1. an O vacancy in amorphous In-Ga-Zn oxide (In:Ga:Zn = 10:1:1), 177-atom sample no. 7: HISS + transition-state theory with r²SCAN prefactors (remark: a learned potential made the glass; not checked against measurements; the highest saddle's energy is only estimated; corrected for the glass's own relaxation) log10 of the defect's diffusivity in cm²/s (at 300 °C, Fermi level at the conduction band minimum, with trapping at charge 0) -13.2, log10 of the defect's diffusivity in cm²/s (at 400 °C, Fermi level at the conduction band minimum, with trapping at charge 0) -11.6
2. amorphous In-Ga-Zn oxide (In:Ga:Zn = 4:2:3), O atom (of a hydroxyl; neighbours Ga at 1.97 Å (which has 4 O), Zn at 1.97 Å (4 O), In at 2.33 Å (6 O); H at 0.977 Å; 0.98 Å from the defect) at interstitial H (charge -1; as a hydroxyl; nearest metals Ga at 2.4 Å, Zn at 2.5 Å, Ga at 2.8 Å, Ga at 2.9 Å and In at 3.0 Å): LAK ΔSCF on r²SCAN geometries (remark: a learned potential made the glass; it may ionize in a larger cell; metals trap two of the electrons, and in HSE06 such forms are almost never as stable as charge +1; includes a lasting rearrangement of the glass; without the cell's charged background, about 0.2 eV higher per unit of positive charge) core-level O 1s binding-energy shift (relative to its element's mean in the defect-free film) 1.21 eV
3. V8O (P42/mnm): rev-vdW-DF2 (remark: open d shells are described poorly without a U) highest phonon frequency, without LO-TO splitting 675 cm-1, zero-point energy 0.048 eV/atom, vibrational entropy at 298 K per mole of formula units 208.5 J/(mol K)
4. N(CH₃)₂ on the Al/Ni-terminated (110) surface of NiAl at an initial Cl coverage of 7.5 atoms nm⁻², lateral cell area: 0.94 nm²: rev-vdW-DF2 shortest bond from adsorbate N to surface Al 2.03 Å, longest C-H bond length within the adsorbate 1.12 Å, C-N bond length within the adsorbate 1.48 Å
5. zinc-blende AlAs (F-43m), P on Al's site: DD-RSH-CAM highest stable charge 2 e, lowest stable charge -1 e
6. bare amorphous InGaZnO₄ substrate, B atom (in a molecule with no bond to the surface; bonded to 4 H and B; one of 2 alike) of intact adsorbed B2H6, at a coverage of 0.86/nm²: HSE06 ΔSCF on r²SCAN+rVV10 geometries (remark: not checked against measurements; one small patch, and a learned potential made the glass; at best metastable, as a reacted form is lower) core-level B 1s binding-energy shift (relative to B bonded to 4 H and B in gaseous B2H6) -0.23 eV
7. HfO2 (Pca21), Ta on Hf's site, net spin 0 μB at charge -3 and 1 μB at charge -4: HISS (remark: such values missed their lab check) emission width at 0 K (hole capture at charge -4) 0.40 eV
8. bare (111) face of copper, reaction [C4H4N]* + Hf(NMe2)4 → NMe2* + [C4H4N]Hf(NMe2)3* (Hf(NMe2)4 = tetrakis(dimethylamido)hafnium) at a full inhibitor layer of pyrrole (bound by pyrrole → C4H4N* + ½ H2; 4.0 per nm²), slab cell with a surface area of 1.48 nm²: r²SCAN+rVV10 Bader charge of the reacting Cu atom at the transition state 0.24 e, Bader charge of the reacting Hf atom at the transition state 2.42 e
9. O vacancy near the (112̄0)-oriented 4H-SiC/SiO₂ interface, interface 1, depth 4.9 Å into a-SiO₂, 2 silicon neighbors: HSE06 (remark: one site in one model; shallow levels aren't counted) stable charge with the Fermi level at the VBM of 4H-SiC 2 e, stable charge with the Fermi level at the CBM of 4H-SiC 0.00 e
10. gas-phase reaction TaCl5(AsH3) → TaCl5 + AsH3: PBE0-D3(BJ) (remark: not checked against measurements) bond dissociation enthalpy at 298 K 49.9 kJ/mol, reaction entropy at 298 K and 1 bar 153 J/(mol K)
11. HBr adsorbed on clean Ge(100)-p(2×2) with tilted dimers, 1.6 molecules nm⁻², reaction HBr(g) → HBr(surface, split or whole), A = 1.28 nm² per surface cell: rev-vdW-DF2//r²SCAN+rVV10 (remark: r2SCAN+rVV10 missed its lab check on metals) mean reaction energy (from zero up to this coverage) -1.77 eV, mean reaction energy (from 0.8 per nm² up to this coverage) -1.77 eV
12. the aqueous cleavage of the Ga-P bond of Ga(OH)2(H2O)-PH2 (a cluster model of GaP) by OH⁻, 3 further explicit waters, etchant at 1 mol/L, hydrolysis: PBE0-D3(BJ)/SMD//B3LYP-D4 (remark: this method missed its lab check; the change with temperature is unreliable; the metal has fewer neighbors than in many solids, so may react far more easily than its film; the metal may hold too few waters; ωB97M-V's barriers on metals are below measured ones) log10 of the Eyring rate per bond in s⁻¹ (80 °C, 1 mol/L of etchant) -0.3
13. amorphous SiO2 with 4.1 F per nm², C atom (in CH3AlCl; bonded to 3 H and Al) of reacted AlMe2Cl (split into CH3AlCl (on O) and CH3 (on Si)), coverage 0.69 per nm²: PBEsol ΔSCF on r²SCAN+rVV10 geometries (remark: its lab check passed, but had no case like this; one small patch, and a learned potential made the glass; the surface is metastable, as it has a lower form; other products may be lower) core-level C 1s binding energy (from the vacuum level of the adsorbate-free surface, calibrated to one measured line) 289.45 eV
14. gaseous OsOCl3, name: trichlorooxoosmium: ωB97X-D3(BJ) lowest Hirshfeld spin population on one Cl atom 0.05, highest Hirshfeld spin population on one Cl atom 0.08
15. amorphous indium gallium oxide with an atomic In:Ga ratio of 2:1, In atom (bonded to 5 O at 2.09 to 2.52 Å), undefected host, quenched structure no. 2: HSE06 on r²SCAN geometries (remark: such values missed their lab check, which had only other elements; a learned potential made the glass) quadrupole coupling C_Q of ¹¹⁵In -231 MHz
16. hydroxyl-terminated α-Al₂O₃(0001) at a bridging OH coverage of 15.3 nm⁻², Al atom (bonded to 3 O and Al of the surface) of the adsorbed product of the step O-H* + (O)2AlCl* → (O)3Al* + HCl (earlier: AlCl3 monomer binds at O-H and loses Cl as HCl, then the grafted group loses Cl as HCl to another O-H), at a coverage of 0.73/nm²: r²SCAN ΔSCF on r²SCAN+rVV10 geometries (remark: its lab check passed, but had no case like this; the product may have lower forms) core-level Al 2p3/2 binding-energy shift (relative to the substrate's own line) -0.09 eV, initial-state part of the Al 2p3/2 shift (relative to the substrate's own line) -0.35 eV, final-state (screening) part of the Al 2p3/2 shift (relative to the substrate's own line) 0.26 eV
17. bare (0001) face of ruthenium, benzotriazole adsorbed, lateral cell area 1.01 nm², under 10 Pa of gas: transition-state theory on r²SCAN+rVV10 log10 of the equilibrium fractional coverage by the intact molecule, ignoring reactions (250 °C) 0.0
18. electron-impact ion-pair formation from gas-phase TiCl₄(PH₃) producing TiCl₄⁻ and PH₃⁺: B2GP-PLYP-D3(BJ)//ωB97X-D3(BJ) (remark: not checked against measurements) thermochemical threshold energy at 0 K 7.29 eV
19. disilicon dinitride oxide (Si₂N₂O) (#36), point defect V(Si), charge -1, spin 1/2, about C1 symmetry, nucleus: O with 2 Si at 1.63 Å, 2.59 Å from the atom with the most spin: HSE06 (remark: this charge is never the stable one) isotropic ¹⁷O hyperfine coupling a -9.66 MHz, axial ¹⁷O hyperfine coupling b (A∥ = a + 2b) -8.24 MHz, quadrupole coupling eQVzz/h of ¹⁷O -5.27 MHz, field-gradient asymmetry η 0.18, net spin on the atom (in its Voronoi cell) 0.044 electrons, net s spin on the atom (in its PAW sphere) 0.001 electrons
20. CHOH* → COH* + H* step on the Si-terminated IrSi(011) slab (axes b < a < c): r²SCAN+rVV10//rev-vdW-DF2 (remark: the same calculation in rev-vdW-DF2 missed its lab check) activation barrier from the adsorbed reactant 1.22 eV
21. RuAl (Pm-3m), W on Ru's site: PBEsol + defect scattering theory (remark: not checked against measurements) residual resistivity in the dilute limit 6.68 μΩ cm per at.%
22. bismuth iridate (Bi₂Ir₂O₇) (#227), DFT-r2SCAN optimised crystal structure: LAK product ρλ of resistivity and mean free path (constant mean free path) 22.7 ×10⁻¹⁶ Ω m²
23. wurtzite AlN co-doped with Mg (16.7% of cation sites) and Zr (16.7% of cation sites), (0001)-oriented film at +3% biaxial strain, single Al₃₂Mg₈Zr₈N₄₈ special quasirandom structure: PBEsol (remark: not checked against measurements) static permittivity perpendicular to c (at fixed strain) 10.49, static permittivity along c (at fixed strain) 16.97
24. silicon (Si), (Ge(Si)–Coᵢ) defect complex, charge +1, spin 1, about C2v symmetry, nucleus: Si with 3 Si at 2.35 Å and 1 Ge at 2.39 Å, 4.58 Å from the atom with the most spin, mean of 2 alike: r²SCAN on HSE06 geometries (remark: the isotropic part lacks core polarization) isotropic ²⁹Si hyperfine coupling a -4.19 MHz, axial ²⁹Si hyperfine coupling b (A∥ = a + 2b) -0.73 MHz
25. Mo((CH3)3CN) adsorbed on Si-terminated Mo3Si(110): rev-vdW-DF2 net Bader charge on the adsorbate -0.61 e, work function change on adsorption (one adsorbate per 1.35 nm²) -0.78 eV, highest harmonic wavenumber of the adsorbate 3009 cm-1
26. HfMo₂ (#194), DFT-r2SCAN optimised crystal structure: r²SCAN + spin-orbit coupling + Boltzmann transport with a constant mean free path (remark: not checked against measurements) transverse orbital magnetoresistance Δρ/ρ (averaged over three axes, with field times mean free path at 100 T nm) 3.3 %, transverse orbital magnetoresistance Δρ/ρ (averaged over three axes, with field times mean free path at 1000 T nm) 68 %, longitudinal orbital magnetoresistance Δρ/ρ (averaged over three axes, with field times mean free path at 100 T nm) 0.51 %, longitudinal orbital magnetoresistance Δρ/ρ (averaged over three axes, with field times mean free path at 1000 T nm) 6.1 %
27. non-crystalline In–Ga–Zn oxide with [In]:[Ga]:[Zn] = 5:1:3, Zn atom (bonded to 4 O; 2.96 Å from the defect) at interstitial H (charge +1; as a hydroxyl; nearest metals Zn at 2.4 Å, In at 2.7 Å, Ga at 2.8 Å, In at 2.8 Å and Zn at 3.0 Å): LAK on r²SCAN geometries (remark: such values missed their lab check; a learned potential made the glass) quadrupole coupling C_Q of ⁶⁷Zn 17.7 MHz
28. OH⁻ formation from gaseous CrO₂(OH) by electron-induced ion-pair dissociation, leaving CrO₂⁺: ωB97M-V//ωB97X-D3(BJ) (remark: not checked against measurements; the double hybrid and the other functionals disagree) thermochemical threshold energy at 0 K 12.01 eV
29. HfO₂ (Pbcn, SG 60) with cerium at 6.25% of cation sites, zero stress, one Hf₃₀Ce₂O₆₄ special quasirandom structure (SQS): r²SCAN shortest edge of the pseudocubic cell 4.943 Å, middle edge of the pseudocubic cell 5.240 Å, longest edge of the pseudocubic cell 5.739 Å
30. amorphous SiOCN with 11% H (modelled as Si40O40N18C10H14), one CH4 molecule: transition-state theory on rev-vdW-DF2 on r²SCAN+rVV10 geometries (remark: not checked against measurements; the glass is a bond-switching model; uncertain by an order of magnitude or more; a real film may be far more permeable) log10 of the permeability in mol/(m s Pa) (dilute gas, 200 °C, median over 5 cells) -31.5, log10 of the permeability in mol/(m s Pa) (dilute gas, 400 °C, median over 5 cells) -26.6
31. TaCp adsorbed on Si-terminated TaSi2(10-12): rev-vdW-DF2 (remark: this method missed its lab check) formation energy (against Ta(s), CH4(g) and H2(g)) 3.59 eV
32. octafluorocyclobutane adsorbed on bare Cu2O(111), molecular adsorbate, areal density 0.81 nm⁻²: r²SCAN+rVV10 (remark: the surface is metastable, as it has a lower form) shortest nonbonded distance from adsorbate F to surface Cu 2.60 Å, largest change in C-F bond length on adsorption 0.014 Å